tetragonal Ca2Ga3Pt4Sb (space group P-4m2, tetragonal)
functional: r²SCAN
σ_abs/V for a small spherical nanoparticle in water at λ = 400–700 nm: 25 μm²/μm³
σ_abs/V for a small spherical nanoparticle in water at λ = 700–1350 nm: 4.2 μm²/μm³

orthorhombic Ir2LaNiSc2Sn3 (space group Amm2, orthorhombic)
functional: r²SCAN
σ_abs/V for a small spherical nanoparticle in water at λ = 400–700 nm: 12 μm²/μm³
σ_abs/V for a small spherical nanoparticle in water at λ = 700–1350 nm: 4.5 μm²/μm³

orthorhombic MoSiZr (space group Pmmn, orthorhombic)
functional: r²SCAN
σ_abs/V for a small spherical nanoparticle in water at λ = 400–700 nm: 11 μm²/μm³
σ_abs/V for a small spherical nanoparticle in water at λ = 700–1350 nm: 4.5 μm²/μm³

Sr2MgAg4Ge3 (space group P-4m2)
functional: r²SCAN
σ_abs/V for a small spherical nanoparticle in water at λ = 400–700 nm: 26 μm²/μm³
σ_abs/V for a small spherical nanoparticle in water at λ = 700–1350 nm: 6.9 μm²/μm³